DFT results

Q: What does evGW0@r2SCAN give for ordered GeSe0.5Te0.5 (Pmn2_1) ((010) biaxial strain, ε = -1.2%)?
A: The theoretical Eg is 0.49 eV.

Task: estimate the AM05 result for Na2PtC6N6 (P-31m).
Answer: theoretical Eg 5.70 eV